Calculated properties

[r2SCAN] copper phosphide Cu3P (space group #220), (1 1 1) face: specific surface energy = 1.1 J m-2
[r2SCAN] Ag7Al7NiSiTe16 (1 1 -1) (space group #3), no spin: specific surface energy = 0.3 J m-2